Simulation summary

* melt-quenched amorphous arsenic-tellurium-selenium (32 at.% As, 29 at.% Te and 39 at.% Se): r²SCAN+rVV10 (remark: a learned potential made the glass) density 4.879 g/cm³, Young's modulus 15.4 GPa, mean coordination 2.37, mean bond length 2.537 Å, formation energy 0.0275 eV/atom